Compound; Space group; Method; Root-mean-square Fermi velocity [10⁵ m/s]; Plasma frequency along a [eV]; Plasma frequency along b [eV]; Plasma frequency along c [eV]
Sr4In3Ge; Pmm2; DFT-r2SCAN; 3.03; 1.35; 1.93; 0.48